Computed values

Compound	Symmetry	System	Method	Remark	Result
W2Ru2Cu3Ni	Fmmm	-	r²SCAN	-	heat of formation 0.23 eV/atom
CaYRh4Sn2	P-6m2	(11-20) surface, 6.7 Å film	r²SCAN	-	avg. NN distance r_NN 2.691 angstrom; vertical distance between the film's topmost and bottommost nuclei 4.578 angstrom; shortest nearest-neighbor distance 2.600 angstrom
NiCo7	Fm-3m	-	SevenNet-l3i5 (machine-learned potential)	-	arithmetic mean of the Voigt and Reuss shear moduli 71.77 GPa; modulus of elasticity (Hill average) 182.8 GPa; C11 176.2 GPa; C12 113.8 GPa; C44 124.0 GPa; VRH Poisson's ratio 0.274
α′-InAg3	Pm-3m	lithium substituting for indium, 1 in every 8 substituted	HSE06	-	density of states within about 0.4 eV of the Fermi energy 0.248 states/eV per atom
Zr4ScN	P-1	-	r²SCAN	-	cell parameter a 5.622 angstrom; unit-cell edge length b 6.191 angstrom; c 7.747 angstrom
MoTa2Si2	P4/mbm	(100) facet, film thickness 9.8 Å	MACE-MPA-0 (machine-learned potential)	-	γ_surf 2.55 J/m2
HgMnRb2Cl6	Fm-3m	(100) facet, film thickness 14.4 Å	HSE06	not the ground state	calculated E_g 1.85 eV
Cu2WTi3	P4/mmm	palladium substituting for copper, dopant: Pd, 6.25%	HSE06	-	density of states within about 0.4 eV of the Fermi energy 0.822 states/eV per atom